DFT results

* FeSi-type CoSi: r2SCAN+rVV10 average volume per atom 10 A^3/atom